Computed values

According to hybrid DFT (HSE06), Ga6N2Sb3As (P1) has a density of states within about 0.4 eV of the Fermi energy of 0.080 states/eV per atom.